Relaxed structures from a DFT study of interstitial B inside the layer in free-standing monolayer 1T-HfS2

They can include metastable forms and reference structures, such as a clean host or a free molecule. Learned potentials proposed many of the starting structures, and made any amorphous part.

A slab (BHf36S72, net moment 1 μB), relaxed in rev-vdW-DF2:
109
Lattice="21.7761 0 0 -10.888 18.8586 0 0 0 19" pbc="T T F"
S 19.96 1.302 7.804
S 1.834 1.079 7.874
S 16.312 1.08 7.875
S 0.022 4.268 7.936
S 18.124 4.268 7.936
S 5.425 1.037 7.963
S 9.073 1.042 7.962
S 12.722 1.037 7.963
S 3.64 4.215 7.954
S 7.26 4.195 7.983
S 10.887 4.195 7.984
S 14.507 4.215 7.954
S 5.458 7.341 8.016
S 12.688 7.341 8.016
S -1.815 7.381 7.963
S 1.834 7.371 7.984
S 16.312 7.371 7.984
S -3.643 10.5 7.99
S 0.013 10.5 7.99
S 3.659 10.486 8.036
S 14.487 10.486 8.036
S -5.482 13.62 8.004
S -1.815 13.628 7.987
S 1.852 13.62 8.004
S -7.359 16.715 8.032
S 3.73 16.716 8.032
S -3.648 16.756 7.971
S 0.018 16.756 7.971
S 9.073 7.336 8.056
S 7.279 10.457 8.114
S 10.868 10.457 8.114
S 5.516 13.626 8.145
S 12.631 13.626 8.145
S 7.456 16.66 8.116
S 10.69 16.658 8.117
S 9.074 13.562 8.237
B 9.073 17.296 8.885
Hf -0.053 0.143 9.232
Hf 18.199 0.143 9.233
Hf 3.592 0.005 9.417
Hf 7.247 -0.001 9.411
Hf 10.9 -0.001 9.412
Hf 14.554 0.006 9.417
Hf 5.435 3.13 9.406
Hf 9.073 3.123 9.424
Hf 12.71 3.13 9.406
Hf -1.815 3.241 9.383
Hf 1.811 3.178 9.38
Hf 16.335 3.177 9.381
Hf -3.631 6.328 9.409
Hf 0.001 6.328 9.409
Hf 3.624 6.282 9.438
Hf 14.523 6.282 9.438
Hf -1.815 9.461 9.431
Hf -3.632 12.591 9.443
Hf 0.002 12.591 9.442
Hf -5.449 15.731 9.432
Hf -1.816 15.725 9.427
Hf 1.817 15.73 9.432
Hf 7.255 6.251 9.476
Hf 10.891 6.251 9.477
Hf -5.436 9.443 9.456
Hf 1.806 9.443 9.455
Hf 5.422 9.382 9.512
Hf 12.725 9.381 9.512
Hf -7.254 12.564 9.485
Hf 3.625 12.563 9.485
Hf 9.073 9.358 9.582
Hf 7.213 12.434 9.634
Hf 10.933 12.432 9.634
Hf -9.055 15.712 9.621
Hf 5.424 15.713 9.62
Hf 9.075 15.27 9.981
S -0.022 2.116 10.801
S 3.596 2.105 10.844
S 14.551 2.105 10.845
S 18.168 2.117 10.802
S 9.073 17.763 10.765
S -9.172 17.91 10.834
S 5.542 17.91 10.835
S 7.245 2.084 10.865
S 10.901 2.084 10.865
S 1.798 5.238 10.868
S 5.422 5.204 10.889
S 9.073 5.194 10.913
S 12.725 5.204 10.89
S 16.349 5.239 10.868
S -1.815 5.293 10.863
S -3.622 8.404 10.888
S -0.008 8.404 10.888
S 3.597 8.355 10.924
S 14.549 8.356 10.925
S -5.427 11.534 10.914
S -1.815 11.547 10.893
S 1.798 11.534 10.914
S -3.636 14.689 10.884
S 0.006 14.689 10.884
S -5.471 17.829 10.868
S -1.815 17.82 10.859
S 1.842 17.829 10.868
S 7.229 8.318 10.972
S 10.917 8.318 10.972
S 5.372 11.457 11.017
S 12.775 11.457 11.017
S -7.233 14.674 10.964
S 3.604 14.674 10.963
S 9.073 11.425 11.067
S 7.111 14.525 11.194
S 11.037 14.524 11.196

A slab (BHf36S72, charge -1), relaxed in rev-vdW-DF2:
109
Lattice="21.7761 0 0 -10.888 18.8586 0 0 0 19" pbc="T T F"
S 1.735 1.043 7.931
S 5.417 1.04 7.942
S 12.729 1.041 7.942
S 16.412 1.044 7.931
S 19.961 1.364 7.882
S 7.401 16.629 7.903
S 10.747 16.628 7.903
S 9.073 1.041 7.955
S 3.613 4.212 7.98
S 7.255 4.2 7.983
S 10.892 4.2 7.983
S 14.534 4.212 7.98
S -0.009 4.262 8.023
S 18.156 4.262 8.024
S 5.445 7.345 8.039
S 12.702 7.346 8.04
S -1.815 7.365 8.047
S 1.815 7.362 8.038
S 16.332 7.362 8.039
S -3.635 10.484 8.036
S 0.006 10.484 8.035
S -5.476 13.606 8.009
S -1.815 13.616 8.002
S 1.846 13.606 8.008
S -7.327 16.72 7.97
S -3.642 16.748 7.965
S 0.012 16.748 7.964
S 3.698 16.721 7.97
S 9.074 7.348 8.051
S 3.65 10.478 8.051
S 7.278 10.491 8.111
S 10.87 10.491 8.112
S 14.497 10.478 8.052
S 5.509 13.599 8.071
S 12.638 13.599 8.071
S 9.073 13.657 8.198
B 9.074 17.34 8.223
Hf 7.459 18.826 9.331
Hf 10.688 18.826 9.33
Hf 1.773 3.127 9.399
Hf 5.417 3.122 9.399
Hf 9.073 3.121 9.411
Hf 12.73 3.122 9.399
Hf 16.374 3.127 9.4
Hf -5.486 15.735 9.416
Hf -1.815 15.723 9.432
Hf 1.857 15.735 9.415
Hf -3.655 18.848 9.392
Hf 0.026 18.848 9.392
Hf -7.349 18.851 9.362
Hf 3.719 18.851 9.362
Hf -1.815 3.166 9.547
Hf -3.623 6.298 9.497
Hf -0.006 6.298 9.496
Hf 3.615 6.279 9.471
Hf 7.251 6.265 9.472
Hf 10.896 6.265 9.472
Hf 14.532 6.279 9.472
Hf -5.442 9.438 9.5
Hf 1.813 9.438 9.499
Hf 5.444 9.423 9.515
Hf 9.073 9.406 9.549
Hf 12.703 9.423 9.516
Hf -1.815 9.454 9.498
Hf -3.641 12.595 9.466
Hf 0.012 12.595 9.465
Hf 3.652 12.576 9.487
Hf 14.495 12.576 9.489
Hf 5.5 15.705 9.506
Hf 12.647 15.705 9.506
Hf 7.273 12.561 9.609
Hf 10.874 12.561 9.61
Hf 9.073 15.652 9.829
S 3.604 2.07 10.836
S 7.245 2.079 10.848
S 10.902 2.079 10.848
S 14.543 2.07 10.836
S -9.17 17.848 10.806
S -5.49 17.831 10.835
S -1.815 17.831 10.848
S 1.86 17.831 10.834
S 5.54 17.848 10.806
S 0.001 2.063 10.87
S 18.145 2.063 10.87
S 1.817 5.212 10.909
S 5.435 5.197 10.894
S 9.073 5.197 10.899
S 12.712 5.197 10.895
S 16.33 5.212 10.91
S -3.633 8.416 10.948
S 0.004 8.416 10.948
S 3.621 8.364 10.944
S 14.526 8.364 10.945
S -5.446 11.553 10.933
S -1.814 11.564 10.92
S 1.817 11.553 10.931
S -7.286 14.693 10.913
S -3.649 14.704 10.881
S 0.02 14.704 10.88
S 3.656 14.693 10.912
S -1.815 5.306 10.968
S 7.246 8.337 10.962
S 10.9 8.337 10.963
S 5.407 11.5 10.988
S 9.073 11.477 11.044
S 12.739 11.5 10.989
S 7.168 14.61 11.105
S 10.978 14.611 11.105
S 9.073 17.893 11.118
